A (10-12)-oriented surface of OsRe3ScHo (space group P63mc, No. 186) was studied in r2SCAN meta-GGA, where its surface energy σ equals 2.55 J/m^2.